At the BEEF-vdW level, YScCS (P-3m1) shows a near-Fermi-level density of states (DOS, window half-width ≈ 0.2 eV) of 0.039 states/eV per atom.
At the rSCAN level, Ir2ZnGa (Fm-3m) shows a near-Fermi-level density of states (DOS, window half-width ≈ 0.2 eV) of 0.224 states/eV per atom and an average Fermi velocity of 10.46 10⁵ m/s.
At the WC level, Hf₃ZnN (Pm3̄m) shows a near-Fermi-level density of states (DOS, window half-width ≈ 0.2 eV) of 0.523 states/eV per atom.
According to HSE06, Ca₃MgN (Pm3̄m) (at the lattice parameters of Sr₃MgN) has a near-Fermi-level density of states (DOS, window half-width ≈ 0.2 eV) of 0.499 states/eV per atom.
According to LAK, GaAlAsBi (R3m) has a near-Fermi-level density of states (DOS, window half-width ≈ 0.2 eV) of 0.034 states/eV per atom.
At the LDA level, Sr₂IrPtIn₄ (Amm2) (at the lattice parameters of Sr₂CoIrIn₄) shows a near-Fermi-level density of states (DOS, window half-width ≈ 0.2 eV) of 0.500 states/eV per atom.
According to PBEsol, dihafnium sulfide (P6₃/mmc) (+0.75% (0001) biaxial strain) has a near-Fermi-level density of states (DOS, window half-width ≈ 0.2 eV) of 0.419 states/eV per atom, a strain energy per atom of 1.342 meV/atom and a ⟨σ∥⟩ (tension positive) of 1.693 GPa.
According to LAK, CaAl4 (I4/mmm) has a near-Fermi-level density of states (DOS, window half-width ≈ 0.2 eV) of 0.256 states/eV per atom.
According to optB88-vdW, VPbO₂ (R3̄m) (-1% uniaxial deformation along [112̄0]) has a near-Fermi-level density of states (DOS, window half-width ≈ 0.2 eV) of 0.902 states/eV per atom, an average Fermi velocity of 2.238 10⁵ m/s, a degree of spin polarisation around EF of 90.24 % and a maximum spin magnetic moment on a single atom of 1.672 Bohr magnetons.
At the LAK level, Mg₄IrCu (I422) shows a near-Fermi-level density of states (DOS, window half-width ≈ 0.2 eV) of 0.199 states/eV per atom.
According to HSE06, SrAg2Ge2 (I4/mmm) (on the lattice of SrNi2Ge2) has a near-Fermi-level density of states (DOS, window half-width ≈ 0.2 eV) of 0.231 states/eV per atom.
According to LDA, ScSbSe (P4/nmm) (+4.5% uniaxial strain along [001]) has a near-Fermi-level density of states (DOS, window half-width ≈ 0.2 eV) of 0.391 states/eV per atom and a uniaxial tensile stress (negative in compression) of 4.414 GPa.
According to HSE06, Ca₃AgAl₃Sn₂ (P6̄2m) has a near-Fermi-level density of states (DOS, window half-width ≈ 0.2 eV) of 0.188 states/eV per atom.
At the WC level, WAg₂ (Immm) shows a near-Fermi-level density of states (DOS, window half-width ≈ 0.2 eV) of 1.207 states/eV per atom and an average Fermi velocity of 2.885 10⁵ m/s.
According to r2SCAN, AuAsTe₄ (C2/m) (at 6 GPa) has a near-Fermi-level density of states (DOS, window half-width ≈ 0.2 eV) of 0.428 states/eV per atom.
At the r2SCAN+rVV10 level, WSnS2Se2 (P-3m1) shows a near-Fermi-level density of states (DOS, window half-width ≈ 0.2 eV) of 0.231 states/eV per atom.
At the PBEsol+SOC level, La₂AsN (P4/mmm) shows a near-Fermi-level density of states (DOS, window half-width ≈ 0.2 eV) of 0.143 states/eV per atom.
According to AM05, Pb₂TiNbO₆ (P4/mmm) (+2% (001) biaxial strain, out-of-plane dimension fixed) has a near-Fermi-level density of states (DOS, window half-width ≈ 0.2 eV) of 0.266 states/eV per atom.
At the SOGGA level, ordered W₀.₅Mo₀.₅O₂ (Imm2) shows a near-Fermi-level density of states (DOS, window half-width ≈ 0.2 eV) of 0.465 states/eV per atom.
According to TASK, CoAu₂CuSn₂ (Immm) ([100] axis strained by +1.5%, remaining dimensions unchanged) (remark: not the ground state; doubtful: the run may have ended in a false, metastable or unconverged electronic or spin state) has a near-Fermi-level density of states (DOS, window half-width ≈ 0.2 eV) of 0.533 states/eV per atom, a degree of spin polarisation around EF of -48.05 % and a maximum spin magnetic moment on a single atom of 1.703 Bohr magnetons.
According to BEEF-vdW, Sc₂HfTe₄ (Cmmm) (+2% (001) biaxial strain) has a near-Fermi-level density of states (DOS, window half-width ≈ 0.2 eV) of 0.681 states/eV per atom, a strain energy per atom of 6.492 meV/atom and a ⟨σ∥⟩ (tension positive) of 1.764 GPa.
At the r2SCAN level, MgPtIn (F4̄3m) shows a near-Fermi-level density of states (DOS, window half-width ≈ 0.2 eV) of 0.429 states/eV per atom, an average Fermi velocity of 9.272 10⁵ m/s, a Voigt–Reuss–Hill shear modulus of 24.32 GPa, a Hill-averaged Young's modulus of 67.18 GPa, an elastic tensor component C11 of 129.2 GPa and an elastic tensor component C12 of 76.48 GPa.
At the WC level, FeB-type TiSi (Pnma) (-0.8% biaxial strain in the (100) plane) shows a near-Fermi-level density of states (DOS, window half-width ≈ 0.2 eV) of 0.310 states/eV per atom.
At the HSE06 level, TiCu₃Al₄ (P4/mmm) shows a near-Fermi-level density of states (DOS, window half-width ≈ 0.2 eV) of 0.331 states/eV per atom.